DFT results

Calculations on Fe3 Pd1 Pt2 in #123 with MS-PBEl yield a calculated band-gap energy of 0.00 eV. Calculations on Cd2SeTe in Pmn21 with bond-order (force field) yield a V/N of 30.6 A^3/atom. With r2SCAN, we obtain for the (110) surface of Fe2 Ir5 Ni2 in #12 (10.6 Å film) (remark: not the ground state) an average nearest-neighbor distance of 2.536 angstrom, a vertical distance between the film's topmost and bottommost nuclei of 9.720 angstrom and a minimum atomic pair distance r_min of 2.426 angstrom. With HSE06, we obtain for the (10-11) surface of trihafnium tetranitride in #166 (14.6 Å film) a surface energy of 1.00 J/m². Calculations on Nb3Ir4Zn in P4/mmm with SOGGA (remark: doubtful: it includes the strain energy of another functional's geometry) yield a formation energy of -0.45 eV per atom. With HSE06, we obtain for Ga substituting for Ge (site 2 of 2) in Mo12PtGe3 in Pmmm (1 in 6) a ΔE_sub of 0.00 eV. With PBEsol, we obtain for lanthanum sulfofluoride in #62 a lattice parameter a of 6.826 angstrom, a cell length b of 4.176 angstrom and a unit-cell parameter c of 9.206 angstrom. Calculations on Cd3 Hg1 S2 Se2 in #38 with PET-OMat-S (machine-learned potential) yield a V/N of 28.2 A^3/atom. Calculations on a neutral Mo-on-Fe antisite in Fe3 Hf2 Mo1 in #166 (24-atom cell) with PBEsol (remark: not the ground state) yield a DOS near EF (about ±0.4 eV) of 1.042 states/eV per atom, a spin polarisation in the vicinity of the Fermi level of -13.27 %, a net spin magnetic moment per cell of 6.469 μ_B and a highest spin magnetic moment among all atomic sites of 0.866 μ_B. With PBEsol, we obtain for Cs2MoOF5 in I4mm a wavenumber of the lowest-lying optical phonon at the Brillouin zone centre (negative if imaginary) of 40.32 cm⁻¹. Calculations on Au8 Cu2 Mn1 in #12 with PBEsol yield a DOS near EF (about ±0.4 eV) of 0.317 states/eV per atom, a spin polarisation in the vicinity of the Fermi level of -7.04 % and a highest spin magnetic moment among all atomic sites of 4.023 μ_B. With rVV10, we obtain for neutral interstitial S in Re1 S5 Se1 Ta2 in #8 (36-atom cell) a DOS near EF (about ±0.4 eV) of 0.311 states/eV per atom.